{"formula": "non-crystalline Al2O3 layer over a non-crystalline InGaZn4O7 underlayer", "case": "O vacancy (charge 0; 1.4 Å into the amorphous InGaZn4O7 from the interface; nearest its centre are Zn at 1.7 Å, Zn at 1.8 Å and In at 2.2 Å) in a stack", "xc": "PBEsol on HSE06 geometries", "remark": "atoms' shifts narrowly missed their lab check; one small model of the interface", "initial-state shift in the 2p binding energy of one zinc atom caused by the defect centered 1.7 Å away [eV]": 0.64, "initial-state shift in the 2p binding energy of one zinc atom caused by the defect centered 1.8 Å away [eV]": 0.47, "initial-state shift in the 3d binding energy of one indium atom caused by the defect centered 2.2 Å away [eV]": 0.21, "initial-state shift in the 3d binding energy of one indium atom caused by the defect centered 2.3 Å away [eV]": 0.26, "initial-state shift in the 1s binding energy of one oxygen atom caused by the defect centered 2.4 Å away [eV]": 0.24, "initial-state shift in the 1s binding energy of one oxygen atom caused by the defect centered 2.8 Å away [eV]": 0.02}